Calculated properties

Pb3VN3 (Cmcm) by DFT (PBEsol) => atomic volume 18.1 Å³/atom
PtNi3Si4 (Pm), -2.4% biaxial strain parallel to (001), zero out-of-plane strain by DFT (PBEsol) => nearest-neighbor distance averaged over all atoms 2.276 angstrom, shortest Ni–X distance (X in the first shell) 2.192 angstrom, distance from nickel to the furthest atom in its first coordination sphere 2.791 angstrom
MgSnN2 (P3m1) by PET-OMat-S (machine-learned potential) => G_VRH 59.18 GPa, VRH Young's modulus 150.8 GPa, elastic stiffness constant C11 207.2 GPa, elastic stiffness constant C12 82.40 GPa, elastic stiffness constant C13 57.13 GPa, elastic stiffness constant C33 195.4 GPa
InGaZnO4 (R3m), +0.75% (0001) biaxial strain by DFT (r2SCAN) => atomic volume 11.7 Å³/atom